crystal	theory	remark	result
LiO(10-10)/LaP(100)	r2SCAN+rVV10	-	W_sep 0.422 J m⁻²; minimum atom–atom distance between film and substrate 2.62 angstrom; interfacial dipole -1.51 eV
PbTe(100)/Ta3I7(001)	r2SCAN+rVV10	-	W_sep 0.196 J m⁻²; minimum atom–atom distance between film and substrate 3.34 angstrom; interfacial dipole 0.194 eV
ZnSe(110)/SnO2(100)	r2SCAN+rVV10	-	W_sep 0.465 J m⁻²; minimum atom–atom distance between film and substrate 2.03 angstrom; interfacial dipole -0.465 eV
CaF2(110)/BaSrTi2O6(100) [perovskite (110)]	r2SCAN+rVV10	-	W_sep 1.16 J m⁻²; minimum atom–atom distance between film and substrate 2.09 angstrom; interfacial dipole -1.87 eV
BaSe(100)/Sr2Sn(100)	r2SCAN+rVV10	-	W_sep 0.607 J m⁻²; minimum atom–atom distance between film and substrate 2.99 angstrom; interfacial dipole -0.191 eV
ε-GaSe(0001)/Ba3W2O9(11-23)	r2SCAN+rVV10	-	W_sep 0.234 J m⁻²; minimum atom–atom distance between film and substrate 2.93 angstrom; interfacial dipole -0.0457 eV
PbZrO3(001)/monoclinic Ga2O3(100)	r2SCAN+rVV10	-	W_sep 1.74 J m⁻²; minimum atom–atom distance between film and substrate 1.94 angstrom; interfacial dipole -1.13 eV
TiAl(101) on a ZrO2(110) (polar orthorhombic hafnia structure) substrate	r2SCAN+rVV10	this method failed a lab check: a work of adhesion's change between two substrates	W_sep 1.96 J m⁻²; metal–substrate work of adhesion Wa (not exceeding 2σ_metal) 1.96 J m⁻²; angle of contact 92.3 deg
rhombohedral Ga2O3(0001)/hexagonal BN(0001)	r2SCAN+rVV10	-	W_sep 0.543 J m⁻²; minimum atom–atom distance between film and substrate 2.58 angstrom; interfacial dipole 1.35 eV
Fm-3m Pd(110) on Fd-3m SrPd2(110), fit 3	r2SCAN+rVV10	-	W_sep 3.49 J m⁻²; minimum atom–atom distance between film and substrate 2.68 angstrom; contact potential Vc 1.01 eV
YB4(100)/MnIr(110)	r2SCAN+rVV10	-	W_sep 3.18 J m⁻²; minimum atom–atom distance between film and substrate 2.34 angstrom; contact potential Vc -0.982 eV
Fm-3m CdF2(111) on Pa-3 SrN2O6(111), fit 2	r2SCAN+rVV10	-	W_sep 0.315 J m⁻²; minimum atom–atom distance between film and substrate 2.41 angstrom; interfacial dipole 0.289 eV
InSb(110)/BAs(110)	r2SCAN+rVV10	-	W_sep 0.983 J m⁻²; minimum atom–atom distance between film and substrate 2.34 angstrom; interfacial dipole -0.670 eV
Ba3SnO(110)/ZrB2(0001), lattice match 3	r2SCAN+rVV10	-	W_sep 1.99 J m⁻²; minimum atom–atom distance between film and substrate 2.91 angstrom; contact potential Vc -4.45 eV
TiGe2(001)/CaSe(100)	r2SCAN+rVV10	this method failed a lab check: work of separation	W_sep 0.882 J m⁻²
YH2(110)/Sb2S3(101)	r2SCAN+rVV10	this method failed a lab check: work of separation	W_sep 1.92 J m⁻²
Al(111)/cubic CuI(111)B, lattice match 4	r2SCAN+rVV10	this method failed a lab check: work of separation	W_sep 0.569 J m⁻²
Pt(111)/TiSi(001)	r2SCAN+rVV10	-	W_sep 4.89 J m⁻²; minimum atom–atom distance between film and substrate 2.24 angstrom; contact potential Vc 1.87 eV
Li2Te(111)/Mg2Ge(111)	r2SCAN+rVV10	-	W_sep 0.961 J m⁻²; minimum atom–atom distance between film and substrate 2.66 angstrom; interfacial dipole -0.728 eV
BAs(110)/cubic CdS(110)	r2SCAN+rVV10	-	W_sep 0.850 J m⁻²; minimum atom–atom distance between film and substrate 1.92 angstrom; interfacial dipole 0.497 eV
Fm-3m KBr(110) on P63/mmc BaAgSb(10-12), fit 2	r2SCAN+rVV10	-	W_sep 0.625 J m⁻²; minimum atom–atom distance between film and substrate 3.22 angstrom; interfacial dipole -0.807 eV
LiCl(100)/LiF(100)	r2SCAN+rVV10	-	W_sep 0.224 J m⁻²; minimum atom–atom distance between film and substrate 2.05 angstrom; interfacial dipole 0.969 eV
Ni3Se2(10-11)/BaSnO3(100)	r2SCAN+rVV10	this method failed a lab check: work of separation	W_sep 0.976 J m⁻²
ErSb(100)/hexagonal CdS(10-10)	r2SCAN+rVV10	this method failed a lab check: work of separation	W_sep 0.803 J m⁻²
Ir(111)/Co2B(101), lattice match 2	r2SCAN+rVV10	-	W_sep 5.16 J m⁻²; minimum atom–atom distance between film and substrate 2.11 angstrom; contact potential Vc 1.03 eV
Pnma YScO3(001) on Fm-3m Mg2Sn(110)	r2SCAN+rVV10	-	W_sep 1.39 J m⁻²; minimum atom–atom distance between film and substrate 1.99 angstrom; interfacial dipole -1.62 eV
SnS2(0001)/Te2O5(001), lattice match 2	r2SCAN+rVV10	-	W_sep 0.188 J m⁻²; minimum atom–atom distance between film and substrate 2.84 angstrom; interfacial dipole 0.00447 eV
CoGa3(111)/ZnTe(111)B, lattice match 3	r2SCAN+rVV10	this method failed a lab check: work of separation	W_sep 1.13 J m⁻²
Fm-3m Ag(111) on Fm-3m Pd(111)	r2SCAN+rVV10	-	W_sep 2.98 J m⁻²; minimum atom–atom distance between film and substrate 2.62 angstrom; contact potential Vc -0.812 eV
Sr(10-11)/MgPd(110)	r2SCAN+rVV10	-	W_sep 1.53 J m⁻²; minimum atom–atom distance between film and substrate 2.89 angstrom; contact potential Vc -1.66 eV
Al(100)/Mo3Te4(10-11)	r2SCAN+rVV10	-	W_sep 0.862 J m⁻²; minimum atom–atom distance between film and substrate 2.59 angstrom; contact potential Vc -0.772 eV
LiI(110)/tetragonal BaTiO3(100)	r2SCAN+rVV10	-	W_sep 0.693 J m⁻²; minimum atom–atom distance between film and substrate 2.12 angstrom; interfacial dipole 1.36 eV